r2SCAN+rVV10 shifted to the HSE06 gap predicts that YbCa2Sb2 (space group P-3m1, trigonal) has a calculated absorption threshold measured from the band-gap energy of 0.65 eV, a lowest photon energy with direct absorption coefficient α_dir ≥ 10 μm⁻¹ of 1.81 eV, a direct optical absorption coefficient α at λ = 589 nm of 15 per μm and an ideal solar cell efficiency for a 0.5 μm thick absorber with direct absorption only of 15.3 %.